| Formula | Symmetry | Theory | Result |
|---|---|---|---|
| Nb$_4$C$_3$ | R3m | r2SCAN | average Bader volume per Nb atom 13.3 Å3; average Bader volume per C atom 11.4 Å3 |
| PtAuZn$_2$ | Pmmm | r2SCAN | perceptual lightness L* 80; a* 2; color parameter b* 10; C*$_{ab}$ 11 |
| TiMnP | Pnma | r2SCAN | shear modulus 123 GPa; Young's modulus of elasticity 295 GPa; Poisson ratio (ν) 0.20; ρ 5.73 g/cm³; bulk modulus (K) 165 GPa; Ranganathan–Ostoja-Starzewski anisotropy index 0.23 |
| Fr2TiTe3O12 | R-3m | r2SCAN | per-atom electron population of the occupied Ti(3d) states 2.0; Ti 3d-band center vs. VBM (occupied states) -2.99 eV; per-atom electron population of the occupied Te(5s) states 0.7; Te 5s-band center vs. VBM (occupied states) -9.78 eV; per-atom electron population of the occupied Te(5p) states 1.3; Te 5p-band center vs. VBM (occupied states) -5.66 eV |
| scandium copper arsenide ScCuAs₂ | P4/nmm | r2SCAN | stiffness coefficient c$_{11}$ 188 GPa; stiffness coefficient c$_{12}$ 79.1 GPa; stiffness coefficient c$_{13}$ 63.9 GPa; stiffness coefficient c$_{33}$ 146 GPa; stiffness coefficient c$_{44}$ 46.9 GPa; stiffness coefficient c$_{66}$ 65.8 GPa |
| MgTi$_2$MnIr$_2$Ga$_2$ | P$\bar{4}$m2 | r2SCAN | N(E$_F$) 0.098 per eV per atom |
| Pt9CuSn2 | P4/mmm | r2SCAN | spectral reflectance R(λ) at 450 nm 58 %; spectral reflectance R(λ) at 550 nm 65 %; spectral reflectance R(λ) at 633 nm 66 %; spectral reflectance R(λ) at 650 nm 66 % |
| Zr2O | Pnnm | r2SCAN | abs(C$_Q$) for O 0.721 MHz; highest nuclear quadrupole resonance frequency of oxygen 0.193 MHz |